rutile TiO2 with 1 Be for Ti and 1 O vacancy in 8 formula units, lowest arrangement found, stress-free, space group P1, the ideal rutile cell's axes a ≤ b by r²SCAN+rVV10 (remark: not checked against measurements; undoped rutile TiO2 comes out much too soft; includes local shifts around the defects) → mean polar off-centring of titanium along the a axis 0.005 angstrom, average polar displacement of Ti along b 0.014 angstrom, average polar displacement of Ti along c 0.099 angstrom
the reaction CHNH* → CH* + NH* on Al-terminated Al3Ta(110) by r²SCAN+rVV10//rev-vdW-DF2 (remark: the same calculation in rev-vdW-DF2 missed its lab check) → reaction barrier measured from the adsorbed reactant 0.84 eV
pristine (001) facet of C54-type TiSi$_2$, C atom (bonded to H and 2 C; one of 4 alike) of intact adsorbed RuCp2, 0.64 nm⁻² coverage by RPBE ΔSCF on r²SCAN+rVV10 geometries (remark: not checked against measurements; the thin slab distorts; the surface is metastable, as it has a lower form; partly dissociated, with a bond stretched by over 18%; a charge-transfer final state, so the main line may lie higher) → C 1s core-electron binding energy shift (ΔCEBE) from C attached to H, 2 C and Ru in an isolated RuCp2 molecule after adding the work function of the surface without adsorbate -2.23 eV
Mo(110) with adsorbed BI by RPBE//rev-vdW-DF2 (remark: the same calculation in rev-vdW-DF2 missed its lab check; some starts fell apart, so it may be short-lived) → E$_{form}$ (ref. BH$_3$(g), HI(g), H$_2$(g)) -2.02 eV
cubic O$_3$Y$_2$ (space group Ia-3, cubic), yttrium vacancy (VY), charge -2, spin 1/2, on the Y site with 6 O at a mean 2.28 Å, about C1 symmetry, nucleus: Y with 6 O at 2.11 to 2.41 Å, 2.41 Å from the atom with the most spin by DD-PBE0 on HSE06 geometries (remark: this charge is never the stable one) → net unpaired spin inside the atomic Voronoi polyhedron -0.005 electrons
Al(CH3)2* + RhCl3* -> Al(CH3)2Cl* + RhCl2* on Al/Rh-terminated RhAl (110) by optB88-vdW//rev-vdW-DF2 (remark: this method puts whole depositions too far uphill) → ΔE of reaction with adsorbates at infinite separation -1.06 eV
bare β-Si3N4(0001), surface Si atom (bonded to 3 N, and to Cl of the adsorbate; 0.2 Å below the adsorbate-free surface's top heavy atom) beside reacted BCl3 (split into BCl2 (on N and Si) and Cl (on Si)), coverage 0.67 per nm² by r²SCAN+rVV10 (remark: the surface is metastable, as it has a lower form; other products may be lower) → d$_{min}$(Si–N) 1.72 angstrom, d$_{max}$(Si–N) 1.76 angstrom, Si(surface)-Cl(adsorbate) bond distance 2.03 angstrom
WCl$_5$(ads) on a-InGaZnO$_4$, OH site density 6.9 /nm², coverage 0.86 × 10¹⁴ cm⁻², molecular state by r²SCAN+rVV10 (remark: one small patch, and a learned potential made the glass; the surface is metastable, as it has a lower form; a bond of the surface opens) → sum of the net atomic Bader charges over the adsorbate -0.46 e, adsorption-induced vacuum level shift 1.11 eV, absolute Hirshfeld spin moment of the adsorbate 1.02 μB
monoclinic HfO$_2$ (space group P2$_1$/c, monoclinic), defect pair of substitutional carbon on the oxygen site and copper at an interstitial site (C$_\text{O}$–Cu$_\text{i}$), charge -1, at a 4-fold site of O, C1 symmetry, local vibrational mode: the only one by RPBE at r²SCAN's lattice (remark: its lab check passed, but had no case like this; may lie within the host's longitudinal optical band) → harmonic frequency 854 1/cm
wurtzite GaN with 25% Zn and 25% Ti on the cation sublattice, zero external stress, random alloy modelled by one Ga$_{24}$Zn$_{12}$Ti$_{12}$N$_{48}$ SQS by HSE06 (remark: not checked against measurements) → κ$_⊥$ (static, perpendicular to c, fixed strain) 11.65, static dielectric constant parallel to c at constant strain, ε$_∥$^S 13.45
ligand-exchange pathway from Ga(CH$_3$)$_3$ + TiCl$_4$ to Ga(CH$_3$)$_2$Cl + Ti(CH$_3$)Cl$_3$ in the gas phase by PBE0-D3(BJ)//ωB97X-D3(BJ) (remark: not checked against measurements; a lower saddle may exist) → enthalpy of the singlet transition state for step 1 of 2 relative to the separated reactants at 298 K -1.0 kJ/mol
AlN(10-10) fully covered with Al-NH$_2$ and N-H groups (one NH$_2$ per top Al, one H per top N), surface N atom (bonded to 3 H and Al; donating an H bond to Cl, donating an H bond to N; 0.1 Å above the adsorbate-free surface's top heavy atom) beside reacted HCl (split into Cl (with no bond to the surface) and H (on N)), 1.08 nm⁻² coverage by HSE06 ΔSCF on r²SCAN+rVV10 geometries (remark: its lab check passed, but had no case like this; other products may be lower) → N 1s core-level binding energy (CLBE, from the surface's pre-adsorption vacuum level, aligned to one measured peak) 404.07 eV, N 1s relative binding energy (substrate line set to zero) 3.13 eV
the gas-phase dissociative ionization e⁻ + CrOF4 → CrF4 + O⁺ + 2 e⁻ by r²SCAN-D4//ωB97X-D3(BJ) (remark: not checked against measurements) → 0 K thermochemical threshold energy 16.37 eV
Hacac (enol) on bare GaN(10-10), coverage 1.01 × 10¹⁴ cm⁻², molecular state by r²SCAN+rVV10 (remark: at best metastable, as a reacted form is lower in r2SCAN+rVV10) → slab deformation energy 0.81 eV, adsorbate deformation energy 3.14 eV, interaction energy of adsorbate and substrate frozen in their adsorbed geometries -6.47 eV, nonlocal dispersion component of E$_{ads}$ -0.56 eV
otherwise H-covered Si(001)-2×1, band of the symmetric Si-H stretch of SiH3 bonded to Ge (one mode per cell) at the reacting site after the step SiH3CH3(g) → SiH3* + CH3* (at neighbouring atoms of two dimers in one row (bare Ge and bare Ge)), 2.4 nm² cell by PBEsol (remark: the product may have lower forms) → harmonic vibrational frequency 2127 1/cm
rearranged form of amorphous SiO2 with OH, after adsorbing 5.5 HCl per nm², removal of one surface atom as SiCl4(g), 1.45 nm² cell by RPBE//r²SCAN+rVV10 (remark: not checked against measurements; a rebuilt layer, which a real surface needn't reach; an upper bound; one patch of a glass that a learned potential made) → minimum removal energy over the sites sampled, any ligands coming from the surface 0.82 eV
amorphous indium zinc oxide with an atomic In:Zn ratio of 1:2, In atom (neighbours O at 2.12, 2.14, 2.18, 2.23, 2.31 and 2.32 Å; nearest metal Zn at 3.00 Å; 4.84 Å from the defect) at an O vacancy (charge +1; the missing O was bonded to 2 In and 2 Zn; nearest metals In at 2.0 Å, Zn at 2.3 Å, Zn at 2.5 Å, In at 2.7 Å and Zn at 3.2 Å) by HSE06 on r²SCAN geometries (remark: not checked against measurements; a learned potential made the glass; it may ionize in a larger cell; this method's Ga and In couplings were 30 to 70% too small in two measured radicals; the isotropic part lacks core polarization; this form is never the stable one in HSE06) → isotropic ¹¹⁵In HFCC 69.9 MHz, ¹¹⁵In hyperfine coupling tensor principal component (smallest in magnitude) 68.7 MHz, principal hyperfine parameter A$_{ii}$ of ¹¹⁵In (second largest in magnitude) 68.9 MHz, A$_{max}$(¹¹⁵In) (hyperfine principal value of largest magnitude) 72.1 MHz
gas-phase reaction TaCl(NH2)4 → TaCl(NH2)3 + NH2 by PBE0-D3(BJ) → Ta-N internuclear distance to the outgoing ligand in the undissociated reactant 1.985 angstrom, sum of Wiberg-Mayer bond orders to the leaving ligand 1.03, relaxed bond stiffness (inverse compliance) of the bond being cleaved 341 N/m, Q$_{Bader}$(L), L = leaving ligand, reactant geometry -0.54 e, non-ZPE-corrected dissociation energy to fragments in their unrelaxed geometries 441 kJ/mol
LaNiBN (space group P4/nmm), r2SCAN structure by r²SCAN+SOC + Boltzmann transport with a constant mean free path (remark: the same calculation in r2SCAN missed its lab check) → apparent charge-carrier density from the modulus of the mean Hall constant at 295 K 2.99 ×10²² cm⁻³, ratio of Hall mobility to mean free path (in nm) at 295 K 1.71 cm²/Vs
clean (111) facet of Cu, tricarbonyl(2,3-dimethylbutadiene)ruthenium adsorbed on a full inhibitor layer of butylphosphonic acid (bound by BuPO3H2 → PC4H10O3* + ½ H2; 5.4 per nm²), less one molecule per cell,, in-plane cell area 1.48 nm² by r²SCAN+rVV10 (remark: not checked against measurements; the reference layer relaxed to a lower form) → adsorption energy of the intact molecule, negative when bound -0.49 eV
t-Hf$_{0.5}$Zr$_{0.5}$O$_2$ (101) slab in vacuum (P42/nmc, 5 cation layers), orientation given in the axes of a 3.6 × 3.6 × 5.2 Å cell, Hf planes alternating with Zr planes, 3 H$_2$O per surface, in-plane cell area 45 Å² by one-shot HSE06 on r²SCAN+rVV10 orbitals and geometries (remark: the same calculation in r2SCAN+rVV10 missed its lab check; it may have no barrier to the lower form; only metastable) → surface energy σ (mean of both faces, relative to the crystal and free H2O at 0 K) 0.01 J/m², mean H$_2$O uptake energy per molecule, relative to the adsorbate-free film (negative if downhill) -1.101 eV
dissociation step Mo(NH)(CO)(ad) → Mo(CO)(ad) + NH(ad) on β-Mo$_2$N(001) with mixed Mo/N termination by optB88-vdW//rev-vdW-DF2 (remark: the same calculation in rev-vdW-DF2 missed its lab check) → reaction barrier measured from the adsorbed reactant 0.91 eV
Si3Ge (P-4m2) with As on 2.08% of the Ge sites (2.5×10²⁰ cm⁻³), ordered alloy, periodic array of neutral dopants, at the undoped r2SCAN lattice, no spin-orbit coupling by r2SCAN (remark: not checked against measurements) → E$_F$ relative to the CB edge (undoped host, rigid bands, equal number of added electrons) 0.253 eV, g(E$_F$) of the undoped host in the rigid-band model at equal electron concentration 2.5e+21 per eV per cm³
calcium silicide (CaSi$_2$) (space group R-3m, rhombohedral), carbon at an interstitial site (C$_\text{i}$) by RPBE (remark: not checked against measurements; a host atom left its site as it relaxed) → formation energy relative to the most stable C site in the extreme Ca-rich limit, where a native defect has zero formation energy 1.37 eV, formation energy relative to the most stable C site in the extreme Si-rich limit, where a native defect has zero formation energy 0.24 eV, formation energy above that of the most favorable C site, for chemical potentials at the middle of their allowed range 0.81 eV